First-principles data

InGaZnO4 in the amorphous state, O atom (bonded to 2 In and 2 Ga; 3.97 Å from the defect) at an O vacancy holding one H (charge -1; as H on metal; the missing O was bonded to 3 In and 1 Zn; nearest metals Zn at 1.6 Å, In at 1.9 Å, In at 2.4 Å, In at 2.4 Å and Ga at 3.5 Å) by HSE06 on r2SCAN geometries (remark: such values missed their lab check; a learned potential made the glass; metals trap two of the electrons, and in HSE06 such forms are almost never as stable as charge +1) -> ¹⁷O quadrupolar coupling constant C_Q -1.69 MHz